extra Ir atom in OSG (SiCOH) with a CH3:Si ratio of 1:3, in charge state 0, mean value across supercells | r2SCAN+rVV10 on r2SCAN geometries (remark: not checked against measurements; the glass is a bond-switching model; a lower path may be missing) | barrier to migrate 10 Å from its lowest site: 2.34 eV
interstitial Rh in amorphous Zn₂SiO₄, in charge state 0, mean value across supercells | HSE06 on r2SCAN geometries (remark: not checked against measurements; a learned potential made the glass; a lower path may be missing; the glass settles at the lowest site, which raises the barrier) | barrier to migrate 10 Å from its lowest site: 2.16 eV
an extra Bi atom in amorphous La2O3, charge +1, mean over cells | PBEsol on r2SCAN geometries (remark: not checked against measurements; a learned potential made the glass; a lower path may be missing; a saddle is unconfirmed; the glass settles at the lowest site, which raises the barrier) | barrier to migrate 10 Å from its lowest site: 5.89 eV
an extra Ge atom in amorphous Si2N2O, charge 0, mean over cells | DD-PBE0 on r2SCAN geometries (remark: not checked against measurements; a learned potential made the glass; a lower path may be missing; the guest binds to a flaw of the glass in some cells) | barrier to migrate 10 Å from its lowest site: 3.54 eV
interstitial Al in amorphous Ge₂As₃Se₅, in charge state +1, mean value across supercells | DD-PBE0 on r2SCAN geometries (remark: not checked against measurements; a learned potential made the glass; a saddle is unconfirmed; the guest binds to a flaw of the glass in some cells; a lower path may be missing) | barrier to migrate 10 Å from its lowest site: 2.66 eV
an extra Sb atom in amorphous AlN, charge +1, mean over cells | HSE06 on r2SCAN geometries (remark: not checked against measurements; a learned potential made the glass; a lower path may be missing) | barrier to migrate 10 Å from its lowest site: 5.59 eV
an extra Li atom in amorphous HfAl2O5, charge +1, mean over cells | r2SCAN+rVV10 on r2SCAN geometries (remark: not checked against measurements; a learned potential made the glass) | barrier to migrate 10 Å from its lowest site: 1.85 eV
interstitial Ir in amorphous Hf₂Si₂O₅N₂, in charge state 0, mean value across supercells | r2SCAN (remark: not checked against measurements; a learned potential made the glass) | barrier to migrate 10 Å from its lowest site: 3.12 eV
extra La atom in amorphous SiO₂ with one OH group per six Si, in charge state +1, mean value across supercells | r2SCAN+rVV10 on r2SCAN geometries (remark: not checked against measurements; the glass is a bond-switching model; a saddle is unconfirmed; a lower path may be missing) | barrier to migrate 10 Å from its lowest site: 4.61 eV
an extra W atom in amorphous Si4O5N2, charge 0, mean over cells | r2SCAN+rVV10 on r2SCAN geometries (remark: not checked against measurements; a learned potential made the glass; an electronic state is unsure) | barrier to migrate 10 Å from its lowest site: 4.11 eV
single Mg interstitial in amorphous SiOₓ, x = 1.75, in charge state 0, mean value across supercells | DD-PBE0 on r2SCAN geometries (remark: not checked against measurements; the glass is a bond-switching model; an electronic state is unsure) | barrier to migrate 10 Å from its lowest site: 2.78 eV
interstitial K in amorphous TeO₂, in charge state +1, mean value across supercells | DD-PBE0 on r2SCAN geometries (remark: not checked against measurements; a learned potential made the glass; a lower path may be missing) | barrier to migrate 10 Å from its lowest site: 1.70 eV